Computed values

Crystal	Space group	Case	Theory	Remark	Result
AsS2SeTl3	Cm	-	DFT-PBEsol	-	hole mass (harmonic mean over directions) 0.603 m_e
Al2Fe4NbTa	R-3m	-	DFT-PBE	doubtful: the gap is so narrow that the bands may be inverted	hole mass (harmonic mean over directions) 0.507 m_e
Hg2As3I	C2/c	-	DFT-PBE	doubtful	hole mass (harmonic mean over directions) 0.709 m_e
O6PbSrTi2	Fm-3m	-	RPBE	doubtful	hole mass (harmonic mean over directions) 1.478 m_e
YSc2Al2N5	Immm	-	DFT-PBE	-	hole mass (harmonic mean over directions) 0.408 m_e
Cd4HgTe5	Imm2	-	DFT-PBEsol	doubtful: the gap is so narrow that the bands may be inverted	hole mass (harmonic mean over directions) 0.076 m_e
InO3Sc	R-3	-	DFT-PBEsol	-	hole mass (harmonic mean over directions) 1.849 m_e
Ba2MoO8W	I-4	-	LDA+U	doubtful	hole mass (harmonic mean over directions) 2.677 m_e
BiI6Sb	R3	-	PBE+D3	-	hole mass (harmonic mean over directions) 1.324 m_e
Mg2O4Pb	Fd-3m	-	DFT (LDA)	-	hole mass (harmonic mean over directions) 1.610 m_e; shear modulus (Hill average) 66.40 GPa; Young's modulus (Hill average) 172.9 GPa; elastic constant C11 194.7 GPa; elastic constant C12 120.9 GPa; elastic constant C44 98.41 GPa
α-platinum(IV) oxide	P-3m1	two-dimensional (2D) nanosheet, 2-layer slab	r2SCAN+D3(BJ)	-	hole mass (harmonic mean over directions) 2.163 m_e
CuKNb2O6	R32	-	PW91	-	hole mass (harmonic mean over directions) 3.759 m_e
Br5Cl3HfTi	P1	-	PBE+D3(BJ)	doubtful	hole mass (harmonic mean over directions) 1.543 m_e
O4Pt4S3Se	P3m1	-	rVV10	-	hole mass (harmonic mean over directions) 0.594 m_e; shear modulus (Hill average) 45.89 GPa; Young's modulus (Hill average) 115.7 GPa; elastic constant C11 235.6 GPa; elastic constant C12 74.72 GPa; elastic constant C13 43.02 GPa
Al3Ga3As4P2	Cm	-	DFT-PBEsol	-	hole mass (harmonic mean over directions) 0.208 m_e; energy of mixing from AlGaAs2 and AlGaP2 in the Cm structure 12.12 meV/atom
MgO4Sr	P21/c	-	DFT (LDA)	-	hole mass (harmonic mean over directions) 2.518 m_e